According to DFT (PBEsol), TaSTe [F-43m] (on the lattice of ReSTe) (remark: doubtful) has a density of states within about 0.4 eV of the Fermi level of 0.641 states/eV per atom.

According to DFT (PBEsol), Co6Ge5HfSi [P6mm] has a density of states within about 0.4 eV of the Fermi level of 0.669 states/eV per atom.

According to DFT (PBE), N2NbTi [C2/m] (-3% (001) biaxial strain, out-of-plane dimension fixed) has a density of states within about 0.4 eV of the Fermi level of 0.396 states/eV per atom.

At the DFT (PBEsol) level, Pt4Ge3Si3 [Pm] (+6.75% shear strain between [100] and [001]) shows a density of states within about 0.4 eV of the Fermi level of 0.262 states/eV per atom, an energy relative to the unstrained cell of 23.05 meV/atom and a shear stress of 6.441 GPa.

At the DFT (r2SCAN) level, Ag5Bi4In3 [Pmm2] shows a density of states within about 0.4 eV of the Fermi level of 0.364 states/eV per atom.

At the DFT (r2SCAN) level, C5W3Zr3 [Cm] shows a density of states within about 0.4 eV of the Fermi level of 0.355 states/eV per atom.

According to DFT (PBE), GeW [P2_13] (lattice fixed to that of RuGe) has a density of states within about 0.4 eV of the Fermi level of 0.568 states/eV per atom and a highest zone-centre vibration of the computed cell of 319.9 cm⁻¹.

According to DFT (PBEsol), α-Si3Ta5 (I4/mcm starting geometry) has a density of states within about 0.4 eV of the Fermi level of 0.367 states/eV per atom and an energy relative to the Fmmm structure of 2.38 meV/atom.

At the DFT (PBE) level, TaNbN2 [P-6] shows a density of states within about 0.4 eV of the Fermi level of 0.136 states/eV per atom.

At the optB88-vdW level, NbSe8W3 [Pmm2] (-3% [100] uniaxial strain) shows a density of states within about 0.4 eV of the Fermi level of 0.272 states/eV per atom.

According to DFT (PBE), Al5Co2 [P6_3/mmc] (under biaxial strain of +2.4% in the (0001) plane) has a density of states within about 0.4 eV of the Fermi level of 0.308 states/eV per atom.

At the DFT-LDA level, Ga2LiZn [P2/m] (lattice fixed to that of LiCdGa2) shows a density of states within about 0.4 eV of the Fermi level of 0.362 states/eV per atom.

At the DFT (PBE) level, HfTi3Si8 [C222] (+2% biaxial strain in the (001) plane, other dimensions held) shows a density of states within about 0.4 eV of the Fermi level of 0.356 states/eV per atom.

At the DFT (PBEsol) level, D88 Si3V5 shows a density of states within about 0.4 eV of the Fermi level of 0.939 states/eV per atom, a spin polarisation near the Fermi level of 0.28 % and a largest spin moment on one atom of 0.099 μB.

At the DFT (PBE) level, Cu6MgO4 [P6_3mc] (remark: doubtful) shows a density of states within about 0.4 eV of the Fermi level of 0.204 states/eV per atom.

According to rev-vdW-DF2, C7Si5 [Amm2] (external pressure of 1 GPa) (remark: doubtful) has a density of states within about 0.4 eV of the Fermi level of 0.174 states/eV per atom.